According to r2SCAN+rVV10, averaged at 300 K, orthorhombic Ag3TeI (Pmm2, no. 25) has an average effective mass of holes of 0.59 m0.

According to r2SCAN, averaged at 300 K, orthorhombic HgCdI4 (Pban, no. 50) has an average effective mass of holes of 1.16 m0.